SrSbS2F (space group P-1), V_F, 2i, frac. coords. 0.0 0.25 1.0, growth conditions minimizing the defect's E_form | r²SCAN+rVV10 with HSE06 band edges | formation energy with Fermi level at valence band top (charge +1): -0.89 eV | formation energy with Fermi level at valence band top (charge 0): 1.13 eV